{"formula": "MnS4Sc2", "sg": "#12", "case": "at T = 300 K", "xc": "r2SCAN", "grain-interior phonon thermal conductivity parallel to a at 100 nm grain size [W/m·K]": 1.7, "κ_L ∥ b (within one 100 nm grain) [W/m·K]": 3.7, "single-grain lattice thermal conductivity κ_l (c axis, 100 nm grain) [W/m·K]": 2.4}
{"formula": "BaAs2P", "sg": "C2/m", "case": "at 300 K", "xc": "r²SCAN+rVV10", "grain-interior phonon thermal conductivity parallel to a at 100 nm grain size [W/m·K]": 1.6, "κ_L ∥ b (within one 100 nm grain) [W/m·K]": 1.5, "single-grain lattice thermal conductivity κ_l (c axis, 100 nm grain) [W/m·K]": 1.9}
{"formula": "Ca2Se4Zr", "sg": "#55", "case": "at T = 300 K", "xc": "r²SCAN+rVV10", "grain-interior phonon thermal conductivity parallel to a at 100 nm grain size [W/m·K]": 1.1, "κ_L ∥ b (within one 100 nm grain) [W/m·K]": 0.76, "single-grain lattice thermal conductivity κ_l (c axis, 100 nm grain) [W/m·K]": 2.0}
{"formula": "iridium diphosphide (IrP2)", "sg": "#14", "case": "at T = 300 K", "xc": "r2SCAN", "grain-interior phonon thermal conductivity parallel to a at 100 nm grain size [W/m·K]": 14, "κ_L ∥ b (within one 100 nm grain) [W/m·K]": 18, "single-grain lattice thermal conductivity κ_l (c axis, 100 nm grain) [W/m·K]": 17}
{"formula": "AgInS4Zr", "sg": "#74", "case": "at T = 300 K", "xc": "r2SCAN", "grain-interior phonon thermal conductivity parallel to a at 100 nm grain size [W/m·K]": 1.3, "κ_L ∥ b (within one 100 nm grain) [W/m·K]": 0.88, "single-grain lattice thermal conductivity κ_l (c axis, 100 nm grain) [W/m·K]": 0.90}
{"formula": "1:2 ordered perovskite barium magnesium niobium oxide", "case": "at T = 600 K", "xc": "r2SCAN", "grain-interior phonon thermal conductivity parallel to a at 100 nm grain size [W/m·K]": 2.5, "κ_L ∥ b (within one 100 nm grain) [W/m·K]": 2.5, "single-grain lattice thermal conductivity κ_l (c axis, 100 nm grain) [W/m·K]": 2.2}
{"formula": "CaNi2O4", "sg": "#13", "case": "at T = 600 K", "xc": "r²SCAN+U", "grain-interior phonon thermal conductivity parallel to a at 100 nm grain size [W/m·K]": 2.9, "κ_L ∥ b (within one 100 nm grain) [W/m·K]": 4.3, "single-grain lattice thermal conductivity κ_l (c axis, 100 nm grain) [W/m·K]": 2.5}
{"formula": "Cr9O2S22Sr6", "sg": "#148", "case": "at T = 600 K", "xc": "r2SCAN", "remark": "metallic, and in good metals electrons carry most of the heat; the lattice part leaves out scattering by electrons, so may be too high", "grain-interior phonon thermal conductivity parallel to a at 100 nm grain size [W/m·K]": 0.71, "κ_L ∥ b (within one 100 nm grain) [W/m·K]": 0.71, "single-grain lattice thermal conductivity κ_l (c axis, 100 nm grain) [W/m·K]": 0.48}
{"formula": "AgCr2O8Y", "sg": "#119", "case": "at T = 300 K", "xc": "r2SCAN", "grain-interior phonon thermal conductivity parallel to a at 100 nm grain size [W/m·K]": 1.8, "κ_L ∥ b (within one 100 nm grain) [W/m·K]": 1.8, "single-grain lattice thermal conductivity κ_l (c axis, 100 nm grain) [W/m·K]": 1.9}
{"formula": "BiCa3Te", "sg": "#64", "case": "at T = 300 K", "xc": "r²SCAN+rVV10", "grain-interior phonon thermal conductivity parallel to a at 100 nm grain size [W/m·K]": 0.64, "κ_L ∥ b (within one 100 nm grain) [W/m·K]": 1.0, "single-grain lattice thermal conductivity κ_l (c axis, 100 nm grain) [W/m·K]": 0.93}
{"formula": "PRhTe", "sg": "#61", "case": "at T = 600 K", "xc": "r2SCAN", "grain-interior phonon thermal conductivity parallel to a at 100 nm grain size [W/m·K]": 6.1, "κ_L ∥ b (within one 100 nm grain) [W/m·K]": 6.7, "single-grain lattice thermal conductivity κ_l (c axis, 100 nm grain) [W/m·K]": 4.9}
{"formula": "BiMgSbSr2", "sg": "#36", "case": "at T = 300 K", "xc": "r²SCAN+rVV10", "grain-interior phonon thermal conductivity parallel to a at 100 nm grain size [W/m·K]": 1.6, "κ_L ∥ b (within one 100 nm grain) [W/m·K]": 0.90, "single-grain lattice thermal conductivity κ_l (c axis, 100 nm grain) [W/m·K]": 1.2}
{"formula": "SrAl2Te2Se2", "sg": "Cccm", "case": "at 300 K", "xc": "r²SCAN+rVV10", "grain-interior phonon thermal conductivity parallel to a at 100 nm grain size [W/m·K]": 1.5, "κ_L ∥ b (within one 100 nm grain) [W/m·K]": 0.72, "single-grain lattice thermal conductivity κ_l (c axis, 100 nm grain) [W/m·K]": 0.63}
{"formula": "AgZn2WO6", "sg": "P1", "case": "at 300 K", "xc": "r2SCAN", "grain-interior phonon thermal conductivity parallel to a at 100 nm grain size [W/m·K]": 2.6, "κ_L ∥ b (within one 100 nm grain) [W/m·K]": 2.6, "single-grain lattice thermal conductivity κ_l (c axis, 100 nm grain) [W/m·K]": 2.3}
{"formula": "Ca3O18Sc2Se6", "sg": "#167", "case": "at T = 300 K", "xc": "r2SCAN", "grain-interior phonon thermal conductivity parallel to a at 100 nm grain size [W/m·K]": 1.5, "κ_L ∥ b (within one 100 nm grain) [W/m·K]": 1.5, "single-grain lattice thermal conductivity κ_l (c axis, 100 nm grain) [W/m·K]": 1.0}
{"formula": "GdSe2Tl", "sg": "#166", "case": "at T = 300 K", "xc": "r²SCAN+rVV10", "grain-interior phonon thermal conductivity parallel to a at 100 nm grain size [W/m·K]": 1.4, "κ_L ∥ b (within one 100 nm grain) [W/m·K]": 1.4, "single-grain lattice thermal conductivity κ_l (c axis, 100 nm grain) [W/m·K]": 0.81}